Calculated properties

formula, space group, case, theory, remark, E_vac − E_VBM [eV]
Pb5S4Se, I4/m, "(100) surface, 9.4 Å film", hybrid DFT (HSE06), -, 4.85
PdRb2O2(0 1 0) slab, "Immm, orthorhombic", 12.3 Å thick, DFT (r2SCAN), -, 2.43
AgLaCaTe3(0 1 0) slab, "P21/m, monoclinic", 8.7 Å thick, TASK, -, 4.95
ZnHgMgTe3(0 1 0) slab, "Cm, monoclinic", 4.5 Å thick, r²SCAN+D4, -, 5.64
Lu2Te3 (lutetium sesquitelluride), "Fddd, orthorhombic", "(1 0 0) slab, 8.4 Å thick", SG4, -, 4.90
Pt2HfS6, "R-3, rhombohedral", "free-standing 2D crystal, 1L", vdW-DF3-opt1, -, 6.30
TeSe2, R-3m, "sheet, 3 layers", TPSS, -, 5.50
α-sodium metathioantimonite(0 0 1) slab, -, 8.5 Å thick, DFT-PBEsol, -, 4.49
MoSSe, -, "substitutional phosphorus impurity at the sulfur site in a sheet, substitution level 1/12", DFT (LDA), doubtful, 6.00
SnGe(0 0 1) slab, "P21, monoclinic", "d_slab = 15.1 Å, hydrogen termination", SOGGA, -, 4.72
BaLi2SiTe4(1 0 0) slab, "I-42m, tetragonal", 7.5 Å thick, DFT-PBEsol, -, 5.68
CsHg2GaSe4, I222, "(010) surface, 12.4 Å film", hybrid DFT (HSE06), -, 6.20